Q: What does ωB97M-V/C-PCM//B3LYP-D4 give for the rupture of the Sc–O linkage of Sc(OH)2(H2O)–OSi(OH)3 (a molecular model of scandium silicate) on reaction with H3PO4 in water (3 extra explicit H2O, [etchant] = 1 M, incoming ligand coordinates to the metal first) (remark: this method missed its lab check; includes the metal's uptake of water; the metal may hold too few waters; forms with a further bridge, which can be much lower, were left out)?
A: The Gibbs energy of the reactant complex relative to the separated reactants (25 °C) is -78.0 kJ/mol, the Gibbs energy of the first transition state relative to the separated reactants (Sc-O forms, 25 °C) is -60.7 kJ/mol, the Gibbs energy of the first intermediate relative to the separated reactants (with the bond whole and a new group other than water on the metal, 25 °C) is -126.4 kJ/mol, the Gibbs energy of the second transition state relative to the separated reactants (H transfer, 25 °C) is -87.2 kJ/mol, the Gibbs energy of the second intermediate relative to the separated reactants (with the bond whole and a new group other than water on the metal, 25 °C) is -94.5 kJ/mol and the Gibbs energy of the third transition state relative to the separated reactants (Sc-O breaks, 25 °C) is -73.0 kJ/mol.